Simulation summary

CoAl (space group Pm-3m), bound F–vacancy pair, with the vacancy on the Co site,, 1 Co and 4 Al around the fluorine atom | PBEsol on rescaled r2SCAN geometries (remark: not checked against measurements; run without spin, though r2SCAN would give the crystal moments) | binding energy of interstitial F to the vacancy (positive if they attract, without zero-point energy) 2.69 eV | binding energy of interstitial F to the vacancy (positive if they attract, with zero-point energy from r2SCAN) 2.73 eV
Ru₂Al₃ (space group I4/mmm), bound F–vacancy pair, with the vacancy on the Al site,, energetically most favorable Al site, F adjacent to 4 Al and 1 Ru | r2SCAN+rVV10 on rescaled r2SCAN geometries (remark: not checked against measurements) | binding energy of interstitial F to the vacancy (positive if they attract, without zero-point energy) 1.79 eV | binding energy of interstitial F to the vacancy (positive if they attract, with zero-point energy from r2SCAN) 1.81 eV
TiN (space group Fm-3m), bound F–vacancy pair, with the vacancy on the N site,, 6 Ti and 12 N around the fluorine atom | RPBE on rescaled r2SCAN geometries (remark: not checked against measurements) | binding energy of interstitial F to the vacancy (positive if they attract, without zero-point energy) 5.43 eV | binding energy of interstitial F to the vacancy (positive if they attract, with zero-point energy from r2SCAN) 5.49 eV